Computed values

At the PBEsol ΔSCF on HSE06 geometries level, a Si atom (bonded to 4 Si at 2.35 to 2.36 Å; 3.0 Å from the defect's centre; 6.5 Å into the Si from the interface) at interstitial H (charge +1; 7.6 Å into the Si from the interface) in a stack of SiO2 on Si(110) (remark: atoms' shifts narrowly missed their lab check; one small model of the interface; the frozen core made Si's shifts 12% too large in test molecules) shows an EB(Si 2p, with defect) − EB(Si 2p, same atom without defect) of 0.34 eV, a Si 2p binding-energy shift excluding final-state screening, vs. the same atom with no defect of 0.35 eV and a final-state (screening) contribution to the Si 2p binding energy shift relative to the same atom in the defect-free structure of -0.01 eV. According to PBEsol ΔSCF on r2SCAN geometries, C_Si–N_Si in elemental silicon (Si) (charge -1, atom: Si with 1 N at 1.83 Å and 3 Si at 2.36 to 2.42 Å, 1.8 Å from the defect) (remark: such values missed their lab check; one k-point can split like atoms by about 0.3 eV; the frozen core may make Si's shifts 10 to 20% too large) has a Si 2p BE shift vs. pristine crystal of 0.57 eV.